Calculated properties

Formula; System; Functional; Shortest adsorbate–surface C–W distance (C of the adsorbate, W of the surface) [angstrom]; Largest C-H bond stretch on adsorption [%]; Adsorbate net charge from Bader analysis [e]
clean (110) facet of W; triisobutylaluminium adsorbed, in-plane cell area 1.48 nm²; r²SCAN+rVV10; 2.57; 5; -0.10